Calculated properties

1. Cs7(TeO3)2I3 in P-3, No. 147: r²SCAN crystallographic density D_x 4.44 g/cm³, signed distance to the hull of all other phases (positive above) -3 meV per atom, cohesive energy 3.35 eV/atom
2. lithium magnesium cobalt germanide LiMg2Co5Ge2 in R-3m, No. 166: r²SCAN formation energy 0.04 eV/atom
3. thallium chromium fluoride TlCrF4 in P4/mbm, No. 127: r²SCAN with spin-orbit coupling in second variation r2SCAN orbital moment on the atom with the largest magnetic moment -0.029 μB
4. Sm2RhCd intermetallic in Fm-3m, No. 225: GGA-PBE (remark: 4f levels left out) computed VBM–CBM gap 0.00 eV
5. KSi2O4Cl in R-3m, No. 166: r²SCAN crystallographic density D_x 1.94 g/cm³, signed distance to the hull of all other phases (positive above) 59 meV per atom, cohesive energy 5.62 eV/atom
6. sodium beryllium chloride NaBeCl3 in P-1, No. 2: r²SCAN0 magnetization M 0.00 μB per atom
7. magnesium iron tungsten oxide Mg2FeWO6 in P1, No. 1: r²SCAN+U magnetization M 0.00 μB per atom
8. KRh2PS in Pnma, No. 62: r²SCAN+rVV10 formation energy -0.73 eV/atom